Calculated properties

α-AlF3(01-12) at its sixfold-coordinated site, reaction Al* + 3 F* + 2 iPrOH(g) → Al vacancy + AlF(OiPr)2(g) + 2 HF(g) at a top Al atom (originally bonded to 6 F), 1.92 nm² surface cell by ωB97M-V//r2SCAN+rVV10 (remark: r2SCAN+rVV10 missed its lab check on which materials etch) -> net reaction energy per atom removed 6.43 eV